First-principles data

Ge3Si11 [R3m, No. 160] was studied in GGA-PBEsol, where its elastic constant C13 equals 40.19 GPa, its elastic constant C33 equals 183.9 GPa, its elastic constant C44 equals 53.94 GPa, its Poisson's ratio (Hill average) equals 0.225, its Vickers hardness (empirical estimate) equals 9.022 GPa and its longitudinal speed of sound in a polycrystal equals 7.437 km/s.

AuY2LiO2Te2 [P-4m2, No. 115] (+1.6% uniaxial strain along [100]) was studied in HISS, where its volume equals 20 Å³/atom.

Ba4SSe3 [Pmmm, No. 47] was studied in TASK (remark: doubtful), where its mean electron mass equals 0.43 m_e.

RuNbC [P3m1, No. 156] was studied in GGA-PBEsol, where its elastic Debye temperature equals 381.6 K.

Al2Ga2Te5S [Cm, No. 8] was studied in MACE-MPA-0+D3(BJ) (machine-learned potential) (remark: doubtful: this method may have relaxed the cell to another structure than the given one), where its volume equals 27 Å³/atom.

Within DFT-LDA, NbPt2S2Se4 [P3m1] (remark: doubtful: it relaxed to a cell whose proportions differ from the given one's by over 8%) is found to have a volume of 19 Å³/atom.

Ir3CoTi2 [R-3m, No. 166] was studied in r2SCAN meta-GGA (remark: doubtful: the cells may be in different spin or electronic states, so their differences needn't come from the stated change; without LO-TO splitting), where its top optical phonon equals 333 cm-1.

Within GGA-PBEsol, Al9Ni2Sr [P6/mmm, No. 191] is found to have a lowest optical phonon at the zone centre (negative if imaginary) of 56.56 cm⁻¹.

Within rSCAN, Be3HgS2Se2 [Pmm2, No. 25] is found to have a volume of 18 Å³/atom.

Within DFT-LDA, PtLaSb [F-43m, No. 216] is found to have a hole mass (harmonic mean over directions) of 0.086 m_e, a shear modulus (Hill average) of 33.43 GPa, a Young's modulus (Hill average) of 90.45 GPa, an elastic constant C11 of 175.0 GPa and an elastic constant C12 of 66.16 GPa.

Within HSE06 hybrid DFT, ZrAl2ZnN4 [Pm, No. 6] (remark: without LO-TO splitting) is found to have a top optical phonon of 775 cm-1.

Zn3La2Ge [Pmm2, No. 25] was studied in SOGGA11, where its density of states within about 0.2 eV of the Fermi level equals 0.950 states/eV per atom.

Within vdW-DF-cx, ZrP2O6F2 [P-3m1, No. 164] is found to have a lowest optical phonon at the zone centre (negative if imaginary) of -31.53 cm⁻¹.

Within r2SCAN meta-GGA, trinickel silicide [Fm-3m, No. 225] (remark: without LO-TO splitting) is found to have a top optical phonon of 311 cm-1.

CdZnHgMgTe4 [Cm, No. 8] (-2% biaxial strain in the (010) plane) was studied in GGA-PBEsol, where its energy relative to the unstrained cell equals 5.072 meV/atom and its mean in-plane stress, positive in tension equals -1.216 GPa.

Within HSE06 hybrid DFT, SnInBr3 [C2/m, No. 12] (remark: doubtful: two programs disagree under PBEsol) is found to have a lattice constant a of 14.49 Å.

Ag3Cu3O2 [P1, No. 1] was studied in r2SCAN meta-GGA, where its density equals 8.719 g/cm³, its mean distance to the nearest neighbour equals 2.107 Å, its lattice constant a equals 4.721 Å, its lattice constant b equals 4.966 Å, its lattice constant c equals 5.054 Å and its mean distance from Ag to its 2 nearest neighbours equals 2.380 Å.

Be4Se3O [P-43m, No. 215] (-1% uniaxial strain along [110]) was studied in N12, where its volume equals 13 Å³/atom.

Within optB88-vdW, Nb3TaCN [Cm, No. 8] (remark: doubtful: it includes the strain energy of another functional's geometry) is found to have an energy of formation of -0.7 eV/atom.

Sc4S3O4 [Amm2] was studied in GGA-PBEsol, where its static permittivity equals 27.

Within MACE-MPA-0 (machine-learned potential), ZnOsCs2C6N6 [Fm-3m, No. 225] (remark: without LO-TO splitting) is found to have a top optical phonon of 2148 cm-1.

Within r2SCAN meta-GGA, Sn5Ge2Si3 [R3m] (at 2 GPa) is found to have a volume of 27 Å³/atom.

Within WC, TlAsF4 [C2, No. 5] is found to have a mean electron mass of 1.52 m_e.

Zn3HgSe2Te2 [Pm, No. 6] was studied in HSE06 hybrid DFT, where its theoretical band gap equals 1.0 eV.

Within HSE06 hybrid DFT, SrBa2S3 [P-3m1, No. 164] is found to have a theoretical smallest direct gap of 3.458 eV.

Within PET-OMAD-S (machine-learned potential), dicopper tin trisulfide [Imm2, No. 44] (at 6 GPa) is found to have a lowest optical phonon at the zone centre (negative if imaginary) of 49.16 cm⁻¹.

Within GGA-PBEsol, SnCGeSi5 [Pmm2] (+6.75% shear strain between [001] and [010]) (remark: without LO-TO splitting) is found to have a top optical phonon of 677 cm-1.

Within r2SCAN+D3(BJ)-ATM, La4S2TeSeH4 [C2/m] (remark: without LO-TO splitting) is found to have a top optical phonon of 1076 cm-1.

CTe2 [R-3c] was studied in optPBE-vdW, where its volume equals 37 Å³/atom.

IrBaCsH6 [F-43m, No. 216] was studied in GGA-PBEsol, where its bulk modulus equals 31 GPa.

ZrHfC [P3m1, No. 156] was studied in GAM, where its theoretical band gap equals 0.0 eV.

Mn2CrSn [F-43m] was studied in HSE06 hybrid DFT, where its density of states within about 0.2 eV of the Fermi level equals 0.465 states/eV per atom, its spin polarisation near the Fermi level equals -49.77 %, its elastic constant C11 equals 49.71 GPa, its elastic constant C12 equals 57.89 GPa, its elastic constant C44 equals 58.00 GPa and its largest spin moment on one atom equals 4.546 μB.